Computed values

Task: estimate the r²SCAN+rVV10 result for B<sub>2</sub>O<sub>6</sub>Pb<sub>3</sub> [No. 12].
Answer: formation energy -1.92 eV per atom

Q: What does r²SCAN+rVV10 give for InAu2Tb2 [P4/mbm]?
A: The formation energy is -0.93 eV per atom.

Q: What does r2SCAN give for AgGe<sub>3</sub>Lu<sub>8</sub>O<sub>20</sub> [No. 1]?
A: The formation energy is -2.88 eV per atom.

Task: estimate the HSE06 result for BeO [Fm-3m].
Answer: formation energy -2.37 eV per atom
Experimentally, BeO (P63mc) has a formation enthalpy of -599 kJ/mol (298 K).

Task: estimate the PBEsol result for Pd<sub>9</sub>Sb<sub>2</sub>Zn [No. 123].
Answer: formation energy -0.41 eV per atom

Q: What does r2SCAN give for As<sub>7</sub>BS<sub>48</sub>Sb<sub>24</sub> [No. 8]?
A: The formation energy is -0.25 eV per atom.

Q: What does HSE06 give for ordered Ga<sub>0.75</sub>Al<sub>0.25</sub>P [No. 215]?
A: The formation energy is -0.57 eV per atom.

Task: estimate the r²SCAN+U result for Ba<sub>16</sub>Co<sub>15</sub>O<sub>48</sub>Ti [No. 2].
Answer: formation energy -2.04 eV per atom

Task: estimate the r²SCAN+rVV10 result for tetragonal Bi<sub>2</sub>Nb<sub>2</sub>O<sub>9</sub>Pb.
Answer: formation energy -2.20 eV per atom

Task: estimate the r²SCAN+rVV10 result for GaSb [No. 129].
Answer: formation energy 0.03 eV per atom
In experiments on GaSb (F-43m), the formation enthalpy is -41.8 kJ/mol (298 K).

Task: estimate the r2SCAN result for As<sub>2</sub>O<sub>6</sub>Sr [No. 162].
Answer: formation energy -1.93 eV per atom

Q: What does r2SCAN give for IrLiO<sub>3</sub> [No. 161]?
A: The formation energy is -1.26 eV per atom.

Task: estimate the r2SCAN result for Hf15VO32 [P1].
Answer: formation energy -3.69 eV per atom

Task: estimate the HSE06 result for Cd<sub>2</sub>GeP<sub>4</sub>Sn [No. 82].
Answer: formation energy -0.16 eV per atom

Task: estimate the HSE06 result for CuPt2S4 [P2/m].
Answer: formation energy -0.45 eV per atom

Q: What does r²SCAN+U give for Cu<sub>2</sub>MoO<sub>4</sub> [No. 70]?
A: The formation energy is -1.27 eV per atom.

Task: estimate the r2SCAN result for O<sub>3</sub>PrY [No. 62].
Answer: formation energy -3.69 eV per atom

Q: What does r²SCAN+rVV10 give for GdHS<sub>2</sub> [No. 11]?
A: The formation energy is -1.55 eV per atom.

Q: What does HSE06 give for O<sub>6</sub>Sr<sub>2</sub>TeZn [No. 14]?
A: The formation energy is -2.05 eV per atom.

Task: estimate the r2SCAN result for Fe<sub>3</sub>Ga<sub>2</sub>Si<sub>2</sub> [No. 139].
Answer: formation energy -0.04 eV per atom

Q: What does r2SCAN give for Li2HfZr3N6 [C2/m]?
A: The formation energy is -1.68 eV per atom.

Q: What does r2SCAN give for Mo<sub>9</sub>NiSi<sub>6</sub> [No. 121]?
A: The formation energy is -0.38 eV per atom.

Task: estimate the r2SCAN result for NaLiZnP2O7 [P21/c].
Answer: formation energy -2.37 eV per atom

Task: estimate the r²SCAN+rVV10 result for maricite-type AgMnO<sub>4</sub>V.
Answer: formation energy -1.98 eV per atom